Calculated properties

HfZrO4 (Pc), Si on Hf's site next to Sr on Hf's site, polar orthorhombic phase, Hf and Zr in alternate (001) planes, charge -1, spin 1/2, about C1 symmetry by PBEsol on HSE06 geometries (remark: this charge is never the stable one) => net spin on all the Hf atoms -0.01 electrons, net spin on all the O atoms 1.00 electrons, net spin on all the Si atoms 0.00 electrons, net spin on all the Sr atoms 0.01 electrons, net spin on all the Zr atoms 0.00 electrons